## hexagonal La2O3 [P-3m1], Hf on La's site next to Zr on La's site, charge +1, spin 1/2, about Cs symmetry, nucleus: La with 7 O at 2.39 to 2.65 Å, 4.0 Å from the atom with the most spin, mean of 2 alike
HSE06 hybrid DFT results
remark: this charge is never the stable one
net spin within the atom's Voronoi cell: 0.005 electrons
d contribution to the site's PAW-sphere spin magnetisation: 0.003 electrons
f component of the site's PAW-sphere spin magnetisation: 0.001 electrons

## reaction MoBr4(gas) + 4 SiH2I2(gas) ⟶ MoSi2(solid) + 2 SiBr2(gas) + 8 HI(gas)
r2SCAN+rVV10//rev-vdW-DF2 results
remark: this method missed its lab check, putting depositions too far uphill
reaction energy from total electronic energies: 5.12 eV
reaction free energy at 200 °C with each gas at 1 bar: 1.79 eV
reaction free energy at 300 °C with each gas at 1 bar: 1.18 eV
reaction free energy at 400 °C with each gas at 1 bar: 0.58 eV